Computed values

[RPBE ΔSCF on r2SCAN+rVV10 geometries] pristine tantalum (110) substrate, Hf atom (in C6H18HfN3; bonded to 3 N, and to Ta of the surface) of the adsorbed product of the step Hf(NMe2)4 → Hf(NMe2)3* + NMe2*, coverage 0.81 × 10¹⁴ cm⁻² (remark: not checked against measurements; the product may have lower forms; less sure for a transition metal in a compound): ΔBE(Hf 4f7/2) + Φ(adsorbate-free surface), relative to Hf coordinated to 4 N in gaseous Hf(NMe2)4 = -0.53 eV
[ωB97M-V/SMD//B3LYP-D4] HF-induced splitting of GeH₂(OH)-SeGeH₃ (GeSe model cluster) at its Ge–Se bond under aqueous conditions, 3 additional explicit H₂O, etchant at 1 mol L⁻¹, associative reaction path (remark: this method missed its lab check): ΔG‡ at 25 °C (maximum rise in G from the reactants or any prior minimum) = 65.4 kJ mol⁻¹, decadic logarithm of the Eyring–Polanyi rate per bond in s⁻¹ at 25 °C with etchant at 1 mol dm⁻³ = 1.3, log_10 of the second-order transition-state theory rate constant per bond in M⁻¹ s⁻¹ (25 °C, dilute limit) = 1.3